{"compound": "cyclo[CH₂CH₂CH₂CHCH]* → cyclo[CH₂CH₂CHCHCH]* + H* on Ir(111)", "method": "RPBE//rev-vdW-DF2", "Ea from the adsorbed reactant [eV]": 0.59, "TS energy vs. gas-phase reactant [eV]": 0.41}